Calculated properties

MoSSe in P-6m2 (uniaxial [1-100] strain of -1.6%) was studied in GFN1-xTB (tight binding) (remark: doubtful: it relaxed to a cell whose proportions differ from the given one's by over 8%), where its energy relative to the unstrained cell equals 1.998 meV/atom and its uniaxial stress, positive in tension equals -2.147 GPa.
ordered InSe0.75S0.25 in P3m1 ((0001) biaxial strain, ε = +2%) was studied in LDA, where its energy relative to the unstrained cell equals 5.355 meV/atom and its mean in-plane stress, positive in tension equals 1.491 GPa.